First-principles data

Compound; Symmetry; System; Method; Calculated band gap [eV]; lab value
ordered Ga0.625Al0.375Te0.375Se0.625; P3m1; -; GLLB-SC; 1.01; -
TlInCl6 (thallium indium chloride); C2; -3.6% (001) biaxial strain; M05; 5.01; -
intermetallic Fe3Co4Pt3; P3m1; -; HSE06; 0.00; -
C20F18N4; P-1; -; GW (G0W0 from r2SCAN); 4.18; -
intermetallic CoCuAuNi2; P4mm; -1.6% (001) biaxial strain; HISS; 0.00; -
Ga5Al2As5Sb2; R3m; -; vdW-DF-cx; 0.00; -
WSe2; P-3m1; at 8 GPa; GFN1-xTB (tight binding); 0.00; WSe2 (phase not stated) at ambient pressure: band gap = 1.2 eV (multilayer, approximate)
ordered Ge0.25Sn0.75O2; P2/m; -; LDA; 0.83; -